[WC] L10 AlTi, (110) surface, 14.0 Å slab: electronic DOS in a window of about ±0.2 eV centered on the Fermi energy = 0.994 states/eV per atom
[r2SCAN+rVV10] Al4CuPt (Cmme), (110) surface, 4.4 Å slab: electronic DOS in a window of about ±0.2 eV centered on the Fermi energy = 0.266 states/eV per atom
[r2SCAN meta-GGA] AlIn2NSb2 (I-4m2), (100) surface, 8.2 Å slab: electronic DOS in a window of about ±0.2 eV centered on the Fermi energy = 0.134 states/eV per atom
[DFT (PBEsol)] NiCoFe2 (Pmma), (100) surface, 3.5 Å slab: electronic DOS in a window of about ±0.2 eV centered on the Fermi energy = 1.434 states/eV per atom, spin polarization near the Fermi level = -72.61 %, highest spin magnetic moment among all atomic sites = 2.853 μ_B
[DFT (PBE)] Ta2C, (10-10)-oriented film, t ≈ 8 Å, outermost Ta atoms replaced with Nb: electronic DOS in a window of about ±0.2 eV centered on the Fermi energy = 0.716 states/eV per atom
[DFT (PBE)] L10 CuAu (P4/mmm), (110) surface, 12.0 Å slab: electronic DOS in a window of about ±0.2 eV centered on the Fermi energy = 0.372 states/eV per atom
[DFT (PBE)] Cu2Sb, (100) film, about 8 Å thick, with Ag for the outermost Cu: electronic DOS in a window of about ±0.2 eV centered on the Fermi energy = 0.404 states/eV per atom
[DFT-LDA] Nb4Ta2C3 (C2/m), (110) surface, 8.9 Å slab: electronic DOS in a window of about ±0.2 eV centered on the Fermi energy = 0.617 states/eV per atom
[DFT (PBE)] AlMg (R-3m), (10-10) surface, 9.6 Å slab (remark: doubtful): electronic DOS in a window of about ±0.2 eV centered on the Fermi energy = 0.418 states/eV per atom
[vdW-DF-cx] awaruite (FeNi3), (111) surface, 4.1 Å slab: electronic DOS in a window of about ±0.2 eV centered on the Fermi energy = 1.232 states/eV per atom, spin polarization near the Fermi level = -67.82 %, highest spin magnetic moment among all atomic sites = 2.955 μ_B
[rSCAN] PbTaPCl (P3m1), 2D sheet, number of layers: 2: electronic DOS in a window of about ±0.2 eV centered on the Fermi energy = 0.331 states/eV per atom
[DFT (PBEsol)] Nb2C, (100)-oriented film, t ≈ 11 Å, outermost Nb atoms replaced with W: electronic DOS in a window of about ±0.2 eV centered on the Fermi energy = 0.603 states/eV per atom
[DFT (PBE)] TiSe, (001) film, about 9 Å thick: electronic DOS in a window of about ±0.2 eV centered on the Fermi energy = 1.162 states/eV per atom
[r2SCAN+SOC] Ru2SrAs2 (I4/mmm), (100) surface, 8.3 Å slab: electronic DOS in a window of about ±0.2 eV centered on the Fermi energy = 0.756 states/eV per atom
[AM05] TiSi, (001)-oriented film, t ≈ 10 Å, outermost Si atoms replaced with Al: electronic DOS in a window of about ±0.2 eV centered on the Fermi energy = 0.825 states/eV per atom, spin polarization near the Fermi level = -5.88 %, highest spin magnetic moment among all atomic sites = 0.721 μ_B
[WC] D022 Ni3V, (100) surface, 5.3 Å slab: electronic DOS in a window of about ±0.2 eV centered on the Fermi energy = 1.451 states/eV per atom
[r2SCAN meta-GGA] Zr2CS MAX phase, (11-20) surface, 8.5 Å slab: electronic DOS in a window of about ±0.2 eV centered on the Fermi energy = 0.443 states/eV per atom
[DFT-LDA] SnZrSe4 (P2/m), 2D sheet, number of layers: 2: electronic DOS in a window of about ±0.2 eV centered on the Fermi energy = 0.246 states/eV per atom
[PBE+D3(BJ)] InPN2 (P3m1), 2D sheet, 1-layer: electronic DOS in a window of about ±0.2 eV centered on the Fermi energy = 0.211 states/eV per atom
[LDA (VWN)] Al2CoRu (P4/mmm), (110) surface, 10.3 Å slab: electronic DOS in a window of about ±0.2 eV centered on the Fermi energy = 0.822 states/eV per atom
[DFT (PBEsol)] Zr2Co2In (P4/mbm): electronic DOS in a window of about ±0.2 eV centered on the Fermi energy = 0.904 states/eV per atom
[DFT (PBE)] Al2AgNi (C2/m), (010) surface, 8.5 Å slab: electronic DOS in a window of about ±0.2 eV centered on the Fermi energy = 0.548 states/eV per atom
[DFT (PBE)] Mo3TiCN (Imm2), (010) surface, 8.5 Å slab: electronic DOS in a window of about ±0.2 eV centered on the Fermi energy = 0.700 states/eV per atom
[DFT-LDA] NiB (Cmcm), (001) surface, 7.4 Å film: electronic DOS in a window of about ±0.2 eV centered on the Fermi energy = 0.324 states/eV per atom